Simulation summary

Compound  Symmetry  System  Theory  Remark  Result  experiment
Sb₄Te₂Se  C2/m  V_{Sb}× (site 4 of 4), supercell of 42 atoms  r2SCAN+D3(BJ)  -  mean outward NN displacement Δr around the defect 0.044 Å; greatest distance moved by any host atom 0.261 Å  -
Ni₃Cu₇  C2/m  (010) facet, film thickness 7.1 Å  HSE06 hybrid DFT  doubtful: it includes the strain energy of another functional's geometry  specific surface energy 1.67 J/m²  -
Hf₄ZrC₂N₃  I4mm  (110) facet, film thickness 6.8 Å  HISS  doubtful  workfunction 2.45 eV  -
Ag₃Zn₃Al₂  C2/m  -  r2SCAN meta-GGA  -  formation energy per atom 0.01 eV per atom  -
Ru₃Ir  P6₃/mmc  -  vdW-DF3-opt1  -  density of states N(E) averaged over approximately EF ± 0.2 eV 0.874 states/eV per atom  -
InGa4AlP6  C2  -  r2SCAN meta-GGA  -  a 5.530 Å; length of lattice vector b 16.58 Å; lattice parameter c 5.537 Å  -
NiCu₂Sn₄  R3̄m  (101̄1) facet, film thickness 10.8 Å  HSE06 hybrid DFT  -  workfunction 4.38 eV  -
R-Nb₂O₅  -  -  HSE03  -  calculated energy band gap 3.60 eV  Nb2O5 (U3O8 type): band gap 3.3 eV
Zr5Te4  I4/m  (001) surface, 7.6 Å film  r2SCAN+SOC  doubtful: it includes the strain energy of another functional's geometry  specific surface energy 1.18 J/m²  -
Sr₄Cd₂BiSb₃  Cm  -  HSE06 hybrid DFT  -  mean separation ⟨d⟩ between antimony and its 2 closest neighbors 2.974 Å; mean separation ⟨d⟩ between bismuth and its 2 closest neighbors 2.932 Å  -
VIr₆Rh  P4/mmm  neutral vanadium antisite on the iridium site (next to 8 Ir, 2 Rh and 2 V), supercell of 32 atoms  HSE06 hybrid DFT  -  density of states N(E) averaged over approximately EF ± 0.4 eV 0.640 states/eV per atom  -
Cu₂ZnTiS₄  Pmn2₁  -  HSE06 hybrid DFT  -  median optical transition energy 5.145 eV  -
Y₆ScAlN₈  R3̄m  V_{Y}× (site 2 of 3), supercell of 48 atoms  r2SCAN meta-GGA  doubtful: the moment doesn't fit the electron count, so bands are partly filled on this k-mesh  calculated max. energy gap near EF 0.798 eV; calculated gap between the highest occupied and lowest unoccupied levels 0.000 eV  -
PtRh₃Ni₂Al₆  I4mm  -  r2SCAN meta-GGA  -  cell volume per atom 12.9 Å^3/atom  -
AlBNP  P3m1  (11-20) surface, 9.5 Å film  DFT (PBEsol)  -  calculated energy band gap 1.52 eV  -
TaNb3Al12  P2/m  Ge substituting for Al (site 1 of 6), 1 in 24  r2SCAN meta-GGA  -  substitutional energy 0.74 eV  -
B₄TeSe₃S₄  P1  -  rVV10  -  cell volume per atom 23.5 Å^3/atom  -
Na₃LiH₄Se₄  P2  -  DFT (PBEsol)  -  Voigt–Reuss–Hill shear modulus 3.32 GPa; VRH Young's modulus 9.15 GPa; highest phonon frequency at q = 0 for the cell used in the calculation 2278 1/cm; Poisson's ratio (Voigt–Reuss–Hill average) 0.379; polycrystalline longitudinal sound velocity 2.643 km s⁻¹; transverse acoustic velocity vT in polycrystalline form 1.168 km s⁻¹  -
Co3CuN  Pm-3m  -  HSE06 hybrid DFT  -  max. atomic spin moment ms 1.875 μ_B  -
LaSc₂Rh₉  C2/m  -  DFT (PBEsol)  -  a 8.927 Å; length of lattice vector b 5.163 Å; lattice parameter c 9.035 Å; ρ 9.775 g/cm^3; average distance from each atom to its closest neighbor 2.665 Å; angle β between the conventional lattice vectors a and c 109.6 °  -
Ga₂SeS  R3m  -  r2SCAN+D3(BJ)  -  cell volume per atom 22.9 Å^3/atom  -
Ir₂Cu₃Al₅  C2/m  Pd_{Cu} (10-fold site), 1/12 substitution  HSE06 hybrid DFT  -  substitutional energy -1.21 eV  -
Sr₂AgCu₃Sb₄  C222  Eu_{Sr}, 1/6 substitution  r2SCAN meta-GGA  doubtful: it includes the strain energy of another functional's geometry  substitutional energy -0.04 eV  -
SrRh₂Bi₂  P2₁/m  -  HSE06 hybrid DFT  -  density of states N(E) averaged over approximately EF ± 0.2 eV 0.401 states/eV per atom  -
Pd₂CuIn  P4/mmm  V_{Cu}×, supercell of 32 atoms  r2SCAN+SOC  -  density of states N(E) averaged over approximately EF ± 0.4 eV 0.247 states/eV per atom  -
AgAsS  Pnma  (001) facet, film thickness 14.8 Å  DFT-LDA  -  workfunction 4.96 eV  -
NbW₂MoSe₈  Cm  V_{Se}× (site 7 of 8), supercell size: 24 atoms, reference: pure elements  r2SCAN+SOC  doubtful: it includes the strain energy of another functional's geometry  defect formation enthalpy ΔHf 2.44 eV  -
HfGe₂SiO₈  Immm  -  WC  doubtful: it includes the strain energy of another functional's geometry  formation energy per atom -2.32 eV per atom  -
Ge3N4  P31c  -  HSE06 hybrid DFT  -  calculated max. energy gap near EF 3.837 eV; calculated gap between the highest occupied and lowest unoccupied levels 3.837 eV  -
BeCd2ZnS4  R3m  (11-20) surface, 9.6 Å film  DFT (PBEsol)  -  E_vac − E_CBM 4.00 eV  -
BaLaTe₂  R3̄m  -  r2SCAN meta-GGA  -  calculated energy band gap 0.00 eV  -
BaCa₆  R3̄  -  MS-PBEl  doubtful: it includes the strain energy of another functional's geometry  formation energy per atom 0.07 eV per atom  -